Relaxed structures from a DFT study of Ga on Si's site near the interface of SiO2 on the polar faces of Al0.25Ga0.75N

They can include metastable forms and reference structures, such as a clean host or a free molecule. Learned potentials proposed many of the starting structures, and made any amorphous part.

A periodic cell (Al20Ga60H6N75O73Si32, charge +1), relaxed in r2SCAN:
266
Lattice="11.4786 0 0 -0.4415 11.4701 0 0.8757 -0.6175 24.9292" pbc="T T T"
N 8.492 7.175 0.536
N 2.315 8.839 0.481
N 4.637 11.07 0.62
N 9.417 4.159 0.719
N 0.17 6.45 0.74
N 5.421 7.938 0.731
N 6.244 4.894 0.777
N 3.301 5.718 0.76
N 1.902 0.425 0.894
N 7.24 1.912 0.897
N 1.047 3.399 0.879
N 10.769 9.567 0.881
N 7.802 10.333 0.893
N 10.393 1.131 0.962
N 4.146 2.696 0.967
Ga 4.103 9.31 1.246
Ga 3.762 0.853 1.337
Ga 8.037 5.4 1.278
Ga 1.932 7.04 1.294
Ga 10.304 7.716 1.258
Ga 7.225 8.521 1.338
Al 1.072 10.072 1.296
Ga 6.805 0.092 1.372
Ga 9.034 2.394 1.427
Ga 11.17 4.704 1.366
Al 5.029 6.175 1.406
Al 0.613 1.662 1.482
Ga 5.918 3.174 1.522
Ga 2.801 3.974 1.452
Al 9.507 10.859 1.473
N 10.307 7.734 3.249
N 1.13 9.997 3.232
N 6.799 0.103 3.332
N 3.752 0.871 3.321
N 11.204 4.703 3.32
N 8.061 5.456 3.277
N 5.03 6.23 3.312
N 2 7.029 3.293
N 7.186 8.494 3.297
N 4.134 9.243 3.261
N 0.658 1.66 3.355
N 9.006 2.418 3.381
N 5.928 3.216 3.441
N 2.834 4.008 3.392
N 9.48 10.806 3.353
Ga 1.978 0.34 3.901
Ga 9.428 4.225 3.945
Al 6.343 4.987 3.941
Al 3.287 5.759 3.931
Ga 0.199 6.494 3.9
Ga 8.549 7.23 3.907
Al 5.447 7.999 3.889
Al 2.413 8.777 3.908
Ga 10.819 9.511 3.892
Ga 7.689 10.29 3.924
Ga 4.598 11.037 3.942
Ga 10.359 1.141 3.953
Ga 7.237 1.891 3.977
Ga 4.142 2.67 3.98
Ga 1.063 3.451 3.982
N 6.358 4.988 5.845
N 3.265 5.774 5.839
N 5.449 8.039 5.813
N 1.977 0.353 5.86
N 10.368 1.138 5.902
N 7.231 1.865 5.917
N 4.138 2.675 5.933
N 1.039 3.467 5.927
N 9.496 4.239 5.903
N 0.239 6.471 5.892
N 8.579 7.257 5.873
N 2.453 8.764 5.852
N 10.826 9.526 5.864
N 7.663 10.332 5.893
N 4.633 11.034 5.925
Al 1.981 7.008 6.45
Ga 9.472 10.804 6.445
Al 6.805 0.119 6.48
Ga 3.729 0.867 6.514
Ga 0.675 1.645 6.501
Ga 9.017 2.428 6.456
Ga 5.931 3.199 6.506
Ga 2.818 3.998 6.518
Al 11.235 4.724 6.497
Ga 8.118 5.471 6.516
Ga 5.033 6.25 6.526
Ga 10.36 7.746 6.484
Ga 7.225 8.519 6.467
Al 4.191 9.279 6.478
Ga 1.115 10.05 6.488
N 6.814 0.149 8.38
N 9.021 2.429 8.381
N 11.257 4.716 8.403
N 2.011 7.017 8.359
N 7.208 8.489 8.435
N 4.255 9.258 8.426
N 9.483 10.802 8.403
N 3.702 0.916 8.487
N 0.729 1.595 8.461
N 5.904 3.23 8.465
N 2.851 3.986 8.471
N 8.078 5.448 8.479
N 5.084 6.24 8.526
N 10.354 7.77 8.469
N 1.146 10.102 8.498
Ga 10.37 1.166 8.919
Ga 7.262 1.943 9.045
Al 4.149 2.717 8.983
Ga 9.48 4.195 9.038
Ga 0.267 6.499 9.008
Ga 2.462 8.774 8.959
Ga 10.84 9.572 9.024
Ga 7.675 10.299 8.953
Ga 4.621 11.109 9.016
Al 2.012 0.372 9.146
Ga 1.089 3.413 9.094
Al 6.354 4.951 9.13
Ga 8.553 7.232 9.051
Al 5.523 7.975 9.1
Ga 3.285 5.761 9.195
N 10.355 1.176 10.823
N 4.108 2.769 10.817
O 2.713 8.693 10.902
N 7.674 10.303 10.883
N 7.321 1.95 11.014
N 9.52 4.13 10.954
N 0.346 6.624 10.965
N 8.592 7.218 11.04
N 4.608 11.078 11.021
N 2.017 0.39 11.127
N 1.022 3.337 11.064
N 6.369 4.921 11.065
N 5.537 8.007 11.073
N 10.762 9.603 11.057
N 3.184 5.86 11.191
Ga 10.37 7.756 11.328
Ga 9.396 10.897 11.27
Al 4.295 9.312 11.373
Ga 6.852 0.164 11.577
Ga 3.85 1.04 11.604
Al 0.556 1.558 11.601
Al 9.092 2.39 11.59
Ga 5.853 3.098 11.595
Ga 11.276 4.753 11.552
Ga 2.791 3.966 11.724
Ga 8.181 5.371 11.657
Ga 7.319 8.545 11.685
Ga 5.036 6.172 11.837
Al 1.958 7.272 11.817
Ga 0.776 10.344 12.087
O 5.048 1.875 13.007
O 11.644 0.438 13.067
N 1.339 8.809 13.105
O 9.484 1.93 13.222
H 2.795 3.698 13.221
O 7.062 -0.077 13.319
O 11.37 5.32 13.268
O 8.674 5.133 13.364
O 7.573 8.852 13.445
O 5.228 5.722 13.607
H 0.542 8.57 13.707
Si 10.295 0.812 14.05
O 3.49 7.467 14.006
Si 10.052 5.229 14.188
Si 7.432 10.296 14.162
O 9.002 10.898 14.232
O 4.015 10.243 14.452
Si 5.172 2.188 14.629
Ga 2.682 9.002 14.586
O 6.369 3.308 14.684
Si 4.244 6.237 14.793
O 3.711 2.666 15.127
O 10.001 6.579 15.107
O 10.175 3.959 15.162
O 3.04 5.191 15.151
O 10.831 1.403 15.437
O 5.562 0.925 15.525
O 6.528 10.17 15.507
O 1.153 3.271 15.608
Si 5.012 10.781 15.645
Si 2.694 3.741 15.782
O 7.692 5.551 15.799
Si 11.092 2.925 15.973
Si 7.064 4.037 15.971
O 5.004 6.583 16.229
Si 8.848 6.648 16.239
O 1.896 9.056 16.151
O 8.511 8.231 16.461
O 8.1 2.991 16.627
O 10.861 9.501 16.628
O 5.835 4.245 17.013
O 4.448 10.433 17.129
Si 0.842 9.181 17.321
Si 9.385 9.339 17.286
O 2.897 3.79 17.354
O 10.562 2.975 17.515
O 8.552 10.72 17.457
Si 5.51 5.738 17.572
O 9.387 6.141 17.679
Si 8.989 2.902 17.989
O 0.804 7.769 18.137
O 1.247 10.399 18.341
O 6.849 6.216 18.409
O 4.314 5.602 18.644
O 8.686 1.518 18.742
Si 3.075 4.551 18.747
Si 4.704 10.894 18.674
O 6.718 -0.262 18.788
Si 8.297 -0.045 18.768
O 9.724 8.885 18.808
Si 8.358 5.719 18.865
O 4.362 0.819 18.983
O 8.514 4.103 18.98
O 1.761 5.419 19.102
Si 1.28 6.928 19.434
O 4.262 9.69 19.693
Si 1.526 -0.465 19.844
O 3.36 3.331 19.752
O 2.026 1.071 20.014
Si 3.519 1.748 20.026
O 2.535 7.698 20.099
O 8.444 10.735 20.12
O 8.824 6.402 20.248
Si 9.762 9.808 20.15
O 11.011 10.831 20.26
O 11.501 6.765 20.453
Si 3.166 9.051 20.717
O 1.984 10.148 20.881
Si 10.053 7.067 21.076
O 9.83 8.665 21.279
O 4.338 1.79 21.421
O 5.816 -0.292 22.078
O 3.634 8.661 22.238
Si 5.253 1.127 22.553
O 10 6.429 22.588
O 6.13 8.637 23.204
O 6.439 1.927 23.335
O 5.34 4.178 23.269
O 11.468 4.296 23.311
O 1.558 7.317 23.286
O 10.217 1.909 23.424
O 8.772 4.079 23.426
O 2.748 4.689 23.389
O 1.564 0.875 23.528
O 7.368 6.242 23.452
Ga 6.031 10.38 23.543
O 8.218 -0.559 23.614
O 4.659 6.61 23.58
O 8.708 8.326 23.641
Si 2.717 8.377 23.565
O 10.352 10.331 23.647
O 4.149 0.646 23.725
Ga 7.01 3.694 23.737
Ga 1.191 5.577 23.702
Si 8.917 6.739 23.735
O 2.025 9.857 23.726
Si 10.213 3.458 23.826
Ga 11.3 0.578 23.899
Si 4.199 5.07 23.884
Si 6.13 7.238 23.881
Si 8.877 9.856 24.044
Si 2.741 -0.054 24.055
H 8.086 1.263 24.8
H 1.954 2.774 24.782
H 11.588 9.043 24.788
H 5.105 2.111 24.879

A periodic cell (Al20Ga60H6N75O73Si32, charge -1), relaxed in r2SCAN:
266
Lattice="11.4786 0 0 -0.4415 11.4701 0 0.8757 -0.6175 24.9292" pbc="T T T"
N 2.321 8.846 0.432
N 8.51 7.177 0.515
N 4.646 11.077 0.585
N 9.422 4.161 0.687
N 6.261 4.899 0.738
N 3.312 5.725 0.722
N 0.175 6.453 0.705
N 5.443 7.942 0.686
N 1.056 3.406 0.84
N 10.779 9.578 0.841
N 1.91 0.436 0.852
N 10.397 1.139 0.925
N 7.248 1.918 0.863
N 4.16 2.708 0.933
N 7.811 10.339 0.856
Ga 10.315 7.725 1.234
Ga 4.114 9.311 1.208
Ga 6.817 0.1 1.349
Ga 3.771 0.865 1.307
Ga 11.175 4.707 1.34
Ga 8.05 5.407 1.267
Ga 1.938 7.045 1.259
Ga 7.242 8.527 1.313
Al 1.081 10.082 1.266
Ga 9.039 2.4 1.411
Ga 2.809 3.98 1.422
Al 5.043 6.181 1.37
Al 9.513 10.868 1.445
Al 0.617 1.671 1.451
Ga 5.931 3.182 1.5
N 2.002 7.035 3.247
N 10.303 7.743 3.207
N 4.141 9.25 3.213
N 1.133 10.011 3.188
N 6.81 0.115 3.297
N 3.757 0.885 3.276
N 0.656 1.673 3.315
N 11.2 4.706 3.283
N 8.066 5.465 3.252
N 5.04 6.235 3.267
N 7.194 8.505 3.259
N 9.477 10.819 3.315
N 9.007 2.427 3.355
N 5.938 3.227 3.412
N 2.836 4.014 3.353
Ga 1.98 0.359 3.869
Ga 10.36 1.149 3.94
Ga 9.428 4.231 3.942
Al 6.35 4.997 3.929
Al 3.296 5.766 3.894
Ga 0.189 6.501 3.867
Ga 8.55 7.242 3.901
Al 5.459 8.004 3.855
Al 2.414 8.786 3.868
Ga 10.813 9.521 3.859
Ga 7.693 10.298 3.92
Ga 4.606 11.053 3.905
Ga 7.242 1.899 3.975
Ga 4.15 2.681 3.958
Ga 1.062 3.461 3.962
N 1.976 0.386 5.811
N 6.361 5.003 5.822
N 3.275 5.778 5.787
N 0.217 6.477 5.829
N 5.463 8.044 5.759
N 2.445 8.774 5.794
N 10.806 9.536 5.803
N 10.363 1.146 5.873
N 7.233 1.875 5.909
N 4.147 2.688 5.897
N 1.032 3.484 5.896
N 9.488 4.247 5.889
N 8.571 7.271 5.853
N 7.66 10.341 5.874
N 4.641 11.057 5.862
Al 1.96 6.993 6.379
Al 4.209 9.297 6.401
Ga 1.081 10.081 6.424
Al 6.804 0.124 6.488
Ga 3.735 0.876 6.488
Ga 0.66 1.661 6.496
Ga 9.023 2.432 6.474
Ga 5.934 3.22 6.505
Ga 2.819 4.006 6.492
Al 11.226 4.742 6.49
Ga 8.115 5.491 6.533
Ga 5.037 6.273 6.515
Ga 10.354 7.765 6.479
Ga 7.221 8.53 6.495
Ga 9.472 10.81 6.453
N 1.969 6.977 8.25
N 4.269 9.281 8.29
N 6.804 0.147 8.382
N 3.712 0.926 8.442
N 0.705 1.616 8.44
N 9.027 2.427 8.391
N 2.853 3.986 8.429
N 11.241 4.738 8.381
N 10.344 7.796 8.426
N 1.108 10.14 8.382
N 9.492 10.801 8.384
N 5.905 3.263 8.455
N 8.071 5.472 8.482
N 5.083 6.276 8.504
N 7.192 8.506 8.453
Ga 2.445 8.783 8.67
Ga 10.358 1.137 8.986
Ga 7.253 1.948 9.04
Al 4.152 2.726 8.964
Ga 9.472 4.213 9.047
Ga 0.225 6.537 9.038
Ga 7.707 10.313 8.993
Ga 4.6 11.074 9.029
Al 2.006 0.388 9.078
Ga 1.078 3.439 9.075
Ga 3.277 5.779 9.124
Ga 8.575 7.264 9.112
Al 5.47 8.035 9.128
Ga 10.837 9.57 9.084
Al 6.348 4.991 9.159
O 2.57 8.688 10.482
N 4.119 2.78 10.796
N 10.348 1.151 10.885
N 7.741 10.316 10.902
N 2.041 0.396 11.036
N 7.298 1.948 10.989
N 1.038 3.361 11.023
N 9.506 4.155 10.955
N 0.31 6.634 10.966
N 8.591 7.257 11.047
N 4.551 11.028 11.021
N 6.345 4.965 11.127
N 3.202 5.868 11.105
N 5.395 8.092 11.093
N 10.888 9.612 11.068
Ga 6.828 0.126 11.519
Ga 3.858 1.046 11.547
Ga 9.474 10.855 11.544
Al 0.595 1.571 11.587
Al 9.077 2.407 11.576
Ga 5.855 3.11 11.596
Ga 11.281 4.777 11.557
Al 1.996 7.285 11.556
Ga 7.252 8.554 11.643
Al 3.961 9.289 11.588
Ga 2.792 3.99 11.685
Ga 8.2 5.431 11.69
Ga 1.182 10.086 11.744
Ga 10.374 7.786 11.78
Ga 5.002 6.26 11.862
N 2.382 8.93 12.775
O 5.069 1.933 13.024
O 11.743 0.892 13.175
H 2.875 3.793 13.192
O 7.035 -0.018 13.278
O 9.367 2.11 13.257
O 11.361 5.165 13.318
H 10.464 7.922 13.302
O 8.663 5.175 13.414
O 7.551 8.894 13.402
O 4.97 6.192 13.688
O 9.112 10.99 13.732
Si 10.32 1.023 13.962
Si 7.499 10.369 14.025
Si 10.049 5.186 14.242
O 4.288 10.14 14.586
Si 5.17 2.15 14.66
Ga 2.774 9.093 14.674
O 6.266 3.366 14.839
Si 4.159 6.242 15.104
O 3.652 2.417 15.164
O 3.171 4.94 15.207
O 10 6.488 15.238
O 3.164 7.455 15.225
O 10.17 3.941 15.266
O 10.627 1.375 15.501
O 6.824 10.322 15.499
O 5.701 0.94 15.556
O 1.144 3.134 15.712
Si 5.251 10.793 15.696
Si 2.709 3.546 15.84
O 1.606 9.672 15.909
Si 11.06 2.862 16.039
O 7.722 5.398 15.979
Si 7.076 3.898 16.152
O 5.146 6.296 16.442
Si 8.859 6.525 16.366
O 8.432 8.086 16.617
O 8.142 2.823 16.728
O 10.659 9.561 16.7
Si 0.738 9.385 17.196
O 4.724 10.462 17.208
O 5.967 4.016 17.335
O 2.982 3.617 17.414
Si 9.245 9.254 17.409
O 10.606 2.908 17.608
O 8.34 10.577 17.662
Si 5.581 5.523 17.803
O 9.431 6.053 17.813
O 0.896 7.923 17.966
Si 9.045 2.79 18.088
O 1.113 10.523 18.327
O 6.89 6.075 18.641
Si 4.709 10.984 18.741
Si 3.017 4.485 18.757
O 4.343 5.42 18.834
O 4.232 0.852 18.947
O 8.822 1.42 18.896
O 1.734 5.473 18.853
O 9.683 8.815 18.915
Si 8.248 -0.081 18.971
Si 8.421 5.603 18.999
O 6.659 -0.052 19.097
O 8.579 3.988 19.092
Si 1.309 6.995 19.234
O 4.218 9.761 19.713
Si 1.444 -0.49 19.871
O 3.096 3.315 19.862
O 2.601 7.655 19.957
Si 3.436 1.748 20.061
O 1.988 1.003 20.181
Si 9.736 9.76 20.238
O 11.564 6.822 20.32
O 8.379 10.628 20.296
O 10.931 10.845 20.311
O 8.917 6.298 20.37
Si 3.131 9.011 20.656
O 1.861 9.998 20.829
Si 10.166 7.04 21.085
O 4.395 1.819 21.368
O 9.915 8.62 21.353
O 5.794 -0.296 22.082
O 3.612 8.61 22.173
Si 5.272 1.148 22.526
O 10.135 6.436 22.628
O 5.347 4.158 23.249
O 6.148 8.638 23.157
O 6.478 1.931 23.291
O 11.512 4.253 23.288
O 2.762 4.727 23.345
O 1.536 7.336 23.264
O 10.207 1.905 23.392
O 8.798 4.092 23.381
O 7.417 6.246 23.406
O 1.561 0.884 23.493
O 4.709 6.601 23.534
Si 2.711 8.385 23.52
Ga 6.043 10.378 23.525
O 8.231 -0.565 23.574
O 8.728 8.32 23.62
O 10.361 10.334 23.611
O 4.14 0.713 23.689
Ga 7.034 3.702 23.708
Ga 1.189 5.585 23.674
Si 8.971 6.735 23.71
O 2.067 9.887 23.662
Si 10.227 3.453 23.798
Si 4.217 5.077 23.85
Si 6.172 7.239 23.838
Ga 11.299 0.582 23.87
Si 2.751 -0.027 24.02
Si 8.889 9.854 24.013
H 1.956 2.784 24.743
H 11.592 9.05 24.749
H 8.096 1.272 24.767
H 5.116 2.129 24.847

A periodic cell (Al20Ga60H6N75O73Si32, charge +1), relaxed in HSE06:
266
Lattice="11.4786 0 0 -0.4415 11.4701 0 0.8757 -0.6175 24.9292" pbc="T T T"
N 8.519 7.183 0.511
N 2.335 8.843 0.48
N 4.658 11.079 0.633
N 9.439 4.17 0.72
N 5.443 7.946 0.735
N 6.265 4.902 0.776
N 3.322 5.724 0.766
N 0.195 6.454 0.754
N 1.928 0.426 0.895
N 7.26 1.92 0.9
N 1.073 3.405 0.884
N 10.798 9.578 0.877
N 7.823 10.333 0.89
N 10.41 1.142 0.964
N 4.171 2.703 0.979
Ga 8.058 5.415 1.272
Ga 1.957 7.048 1.302
Ga 10.328 7.725 1.254
Ga 7.25 8.521 1.331
Ga 4.124 9.316 1.25
Al 1.099 10.076 1.305
Ga 6.831 0.1 1.376
Ga 3.785 0.862 1.351
Ga 9.052 2.407 1.429
Ga 11.191 4.708 1.371
Al 5.05 6.183 1.409
Al 0.635 1.667 1.478
Ga 5.943 3.186 1.529
Ga 2.826 3.982 1.462
Al 9.529 10.866 1.467
N 10.326 7.745 3.242
N 1.156 10.008 3.235
N 6.823 0.116 3.332
N 3.775 0.884 3.329
N 0.682 1.673 3.349
N 11.223 4.716 3.318
N 8.083 5.474 3.271
N 5.052 6.245 3.313
N 2.025 7.044 3.296
N 7.207 8.504 3.286
N 4.155 9.254 3.264
N 9.499 10.816 3.345
N 9.025 2.435 3.376
N 5.954 3.233 3.445
N 2.857 4.027 3.398
Ga 1.998 0.353 3.899
Ga 10.378 1.155 3.935
Ga 9.447 4.241 3.945
Al 6.367 5.007 3.943
Al 3.313 5.779 3.941
Ga 0.221 6.507 3.895
Ga 8.568 7.247 3.911
Al 5.473 8.012 3.891
Al 2.437 8.787 3.914
Ga 10.839 9.521 3.884
Ga 7.709 10.296 3.923
Ga 4.624 11.048 3.941
Ga 7.261 1.904 3.98
Ga 4.168 2.689 3.977
Ga 1.082 3.468 3.976
N 6.379 5.019 5.846
N 5.477 8.058 5.814
N 10.848 9.541 5.849
N 1.995 0.373 5.859
N 10.384 1.157 5.874
N 7.254 1.883 5.918
N 4.166 2.698 5.923
N 1.06 3.491 5.914
N 9.518 4.26 5.899
N 3.295 5.801 5.852
N 0.267 6.489 5.875
N 8.599 7.281 5.87
N 2.47 8.781 5.866
N 7.682 10.34 5.886
N 4.657 11.045 5.919
Ga 9.492 10.824 6.423
Al 6.833 0.13 6.479
Ga 3.758 0.887 6.489
Ga 0.678 1.672 6.478
Ga 9.047 2.444 6.451
Ga 5.958 3.23 6.491
Ga 2.84 4.016 6.502
Al 11.26 4.753 6.494
Ga 8.143 5.498 6.518
Al 1.995 7.02 6.456
Ga 10.387 7.758 6.479
Ga 7.245 8.534 6.5
Al 4.219 9.29 6.469
Ga 1.122 10.072 6.475
Ga 5.064 6.286 6.55
N 6.838 0.158 8.376
N 3.735 0.944 8.444
N 0.721 1.636 8.425
N 9.051 2.445 8.376
N 5.938 3.275 8.449
N 2.876 4.006 8.447
N 11.285 4.757 8.391
N 2.024 7.038 8.386
N 10.393 7.777 8.43
N 4.258 9.269 8.422
N 9.508 10.825 8.357
N 8.106 5.477 8.469
N 7.224 8.506 8.472
N 1.152 10.132 8.524
N 5.116 6.299 8.562
Ga 10.381 1.161 8.942
Al 4.184 2.744 8.936
Ga 2.48 8.804 8.866
Ga 7.733 10.317 8.947
Ga 7.282 1.968 8.991
Ga 9.51 4.227 9.007
Ga 10.795 9.562 9.025
Ga 4.629 11.103 9.011
Al 2.029 0.454 9.059
Ga 1.102 3.448 9.068
Al 6.392 4.998 9.135
Ga 0.269 6.532 9.092
Ga 8.623 7.253 9.078
Ga 3.321 5.772 9.169
Al 5.524 8.05 9.207
N 10.358 1.186 10.843
N 4.163 2.779 10.768
N 9.549 4.163 10.914
N 7.77 10.317 10.867
N 4.657 11.131 10.937
N 2.038 0.477 11.025
N 7.341 1.98 10.981
N 1.057 3.357 11.022
N 0.384 6.576 11.024
N 8.716 7.218 11.011
N 10.777 9.613 10.992
N 6.412 4.959 11.089
N 3.278 5.805 11.144
N 5.548 8.116 11.199
Ga 6.914 0.187 11.391
Ga 1.023 10.189 11.408
Ga 3.891 1.043 11.496
Al 9.106 2.45 11.513
Ga 9.464 10.91 11.457
Al 0.574 1.603 11.595
Ga 5.881 3.126 11.555
Ga 11.293 4.747 11.556
Ga 8.254 5.421 11.642
Ga 7.445 8.499 11.613
Ga 2.835 3.918 11.659
N 2.23 8.8 11.712
Ga 5.086 6.234 11.819
Ga 10.464 7.769 11.77
Al 2.022 6.937 11.949
Al 4.823 9.658 12.106
O 3.123 9.424 12.697
O 5.058 1.841 12.969
O 6.173 10.655 12.984
O 11.602 0.858 13.147
O 9.273 2.16 13.206
H 2.875 3.655 13.163
O 11.416 5.169 13.322
H 10.634 7.979 13.288
O 8.722 5.176 13.357
O 7.762 8.69 13.423
O 5.024 5.816 13.614
O 8.847 11.079 13.588
Si 10.175 1.047 13.915
Si 7.457 10.158 13.946
O 2.864 7.139 13.978
Si 10.079 5.194 14.216
Si 5.106 2.085 14.595
Ga 2.902 8.866 14.639
O 6.263 3.238 14.723
O 4.51 9.639 14.737
Si 3.932 6.06 14.763
O 3.625 2.432 15.146
O 2.879 4.897 15.126
O 10.149 3.94 15.223
O 9.994 6.5 15.193
O 5.519 0.738 15.356
O 6.886 10.377 15.427
O 10.439 1.35 15.467
O 1.042 2.95 15.704
Si 5.292 10.655 15.731
Si 2.57 3.468 15.813
O 7.592 5.538 15.775
O 1.712 9.266 15.857
Si 10.934 2.813 16.031
Si 6.963 4.029 15.974
O 4.676 6.523 16.188
Si 8.782 6.601 16.241
O 8.466 8.193 16.486
O 7.977 2.999 16.683
O 10.767 9.536 16.65
O 5.703 4.258 16.963
Si 0.804 9.218 17.181
O 4.773 10.389 17.225
Si 9.312 9.307 17.331
O 2.828 3.628 17.367
Si 5.339 5.729 17.525
O 10.434 2.935 17.575
O 8.47 10.674 17.582
O 9.245 6.085 17.699
O 0.88 7.771 17.948
Si 8.862 2.906 18.048
O 1.291 10.378 18.234
O 6.688 6.22 18.358
O 4.182 5.546 18.622
Si 2.969 4.47 18.72
O 8.604 1.522 18.812
O 9.684 8.832 18.833
Si 4.774 10.85 18.792
Si 8.303 -0.051 18.909
Si 8.19 5.719 18.87
O 4.365 0.752 18.99
O 8.348 4.104 19.026
O 1.651 5.368 18.986
O 6.741 -0.274 19.092
Si 1.211 6.901 19.291
O 4.256 9.591 19.688
O 3.296 3.292 19.762
Si 1.12 10.952 19.753
O 2.04 1.014 19.974
Si 3.519 1.71 20.019
O 2.454 7.629 20.027
O 8.686 6.437 20.23
Si 9.797 9.777 20.156
O 8.526 10.754 20.226
O 11.054 10.778 20.159
O 11.385 6.757 20.253
Si 3.127 8.95 20.675
O 1.981 10.079 20.799
Si 9.988 7.046 21.003
O 9.864 8.641 21.282
O 4.357 1.776 21.395
O 5.801 -0.292 22.116
O 3.599 8.558 22.183
O 9.964 6.408 22.514
Si 5.261 1.143 22.557
O 6.119 8.646 23.22
O 6.451 1.949 23.313
O 5.359 4.199 23.269
O 11.473 4.331 23.316
O 1.541 7.335 23.324
O 10.254 1.931 23.421
O 8.789 4.088 23.437
O 2.771 4.706 23.396
O 1.58 0.868 23.545
O 7.377 6.255 23.451
O 8.235 -0.561 23.625
O 4.673 6.621 23.598
O 8.728 8.33 23.627
Si 2.733 8.365 23.561
Ga 6.05 10.389 23.564
O 4.154 0.708 23.735
Ga 7.026 3.707 23.736
Ga 1.216 5.584 23.723
Si 8.933 6.74 23.705
O 2.115 9.877 23.691
O 10.366 10.341 23.657
Si 10.233 3.475 23.83
Ga 11.314 0.587 23.905
Si 4.22 5.082 23.895
Si 6.144 7.246 23.891
Si 8.896 9.855 24.046
Si 2.772 -0.041 24.061
H 8.105 1.27 24.805
H 1.982 2.776 24.79
H 11.619 9.056 24.786
H 5.121 2.111 24.893
